Computed values

When tetragonal AlFe₄Ti₃ (space group P4/mmm, No. 123) is calculated with r2SCAN, the interband ε2 (0.5 eV) is 15, the interband ε2 (0.75 eV) is 13, the interband ε2 (1 eV) is 7.4, the interband ε2 (1.25 eV) is 15, the interband ε2 (1.5 eV) is 24 and the interband ε2 (2 eV) is 29.
We ran r2SCAN on ScZr6In (space group P4/mmm) and found that its interband ε2 (3 eV) is 15 and its interband ε2 (5 eV) is 7.2.
When monoclinic NiNb₂Se₆ (space group C2/m, No. 12) is calculated with r²SCAN+rVV10, the interband ε2 (3 eV) is 9.6 and the interband ε2 (5 eV) is 11.
We ran r2SCAN on cubic ZnPdNiZr (space group F4̄3m, No. 216) and found that its interband ε2 (3 eV) is 12 and its interband ε2 (5 eV) is 7.9.
When MgPdSn2 (space group Cmcm) is calculated with r2SCAN, the interband ε2 (0.5 eV) is 45, the interband ε2 (0.75 eV) is 63, the interband ε2 (1 eV) is 59, the interband ε2 (1.25 eV) is 39, the interband ε2 (1.5 eV) is 29 and the interband ε2 (2 eV) is 23.
When ZrFeAl5 (space group P4/mmm) is calculated with r2SCAN, the interband ε2 (0.5 eV) is 46, the interband ε2 (0.75 eV) is 24, the interband ε2 (1 eV) is 24, the interband ε2 (1.25 eV) is 23, the interband ε2 (1.5 eV) is 23 and the interband ε2 (2 eV) is 17.
When tetragonal Au₂YSr (space group P4/mmm, No. 123) is calculated with r2SCAN, the interband ε2 (0.5 eV) is 46, the interband ε2 (0.75 eV) is 42, the interband ε2 (1 eV) is 15, the interband ε2 (1.25 eV) is 9.4, the interband ε2 (1.5 eV) is 8.6 and the interband ε2 (2 eV) is 5.4.
We ran r2SCAN on tetragonal PdRuY₂C (space group P4/mmm, No. 123) and found that its interband ε2 (3 eV) is 9.5 and its interband ε2 (5 eV) is 6.9.